Formula	Theory	Remark	Reaction enthalpy change, ΔH$_{rxn}$ (298 K) [kJ/mol]
gas-phase reaction InCp3 + H2O → InCp2(OH) + CpH	r2SCAN-D4//PBE0-D3(BJ)	not checked against measurements	19.4